DFT results

Within r2SCAN meta-GGA, tetragonal ordered Hf0.25Zr0.75S2 [I-42m, No. 121] (at 1 GPa) is found to have an electron effective mass of 0.31 m₀.
orthorhombic ordered Mg0.5Zn0.5O [Pmn21, No. 31] was studied in mBJ, where its electron effective mass equals 0.41 m₀.
rhombohedral cadmium metastannate (CdSnO3) [R3c, No. 161] was studied in DFT (PBEsol), where its electron effective mass equals 0.15 m₀.
monoclinic WMoS2Se2 [Cm, No. 8] (+2.4% uniaxial strain along [001]) was studied in PBE+D3(BJ), where its electron effective mass equals 0.65 m₀.
Within DFT (PBE), CdZnSSe [P3m1] (-3% biaxial strain in the (0001) plane, other dimensions held) is found to have an electron effective mass of 0.12 m₀.
Within r2SCAN meta-GGA, rhombohedral BaFe2TiO6 [R3, No. 146] (+2% uniaxial strain along [0001]) (remark: doubtful) is found to have an electron effective mass of 4.67 m₀.
rorisite (CaFCl) [P4/nmm] (+3.6% biaxial strain in the (100) plane) was studied in r2SCAN meta-GGA, where its electron effective mass equals 0.71 m₀.
tetragonal KLaZr2O6 [I-42m, No. 121] was studied in r²SCAN+rVV10, where its electron effective mass equals 4.17 m₀.
cubic barium zirconate (-3% biaxial strain in the (001) plane) was studied in DFT (PBE), where its electron effective mass equals 0.48 m₀.
Within DFT (PBE), In3ScO6 [R3] is found to have an electron effective mass of 0.26 m₀.
orthorhombic ordered W0.75Mo0.25Se2 [Imm2, No. 44] was studied in rVV10 (remark: doubtful), where its electron effective mass equals 0.56 m₀.
Al2AsSb [P3m1] was studied in PBE+D3(BJ), where its electron effective mass equals 0.11 m₀.
Within DFT (PBEsol), monoclinic Cd3ZnSSe3 [Cm, No. 8] (+3% biaxial strain in the (001) plane) is found to have an electron effective mass of 0.07 m₀.
Ba2PbTiO6 [Fm-3m] was studied in DFT (PBE), where its electron effective mass equals 0.38 m₀.
rhombohedral CaB2PtO6 [R-3, No. 148] was studied in DFT (PBEsol) (remark: doubtful), where its electron effective mass equals 2.90 m₀.
Within DFT (PBEsol), monoclinic lithium metaborate (LiBO2) [P21/c, No. 14] (-0.75% uniaxial strain along [001]) is found to have an electron effective mass of 0.62 m₀.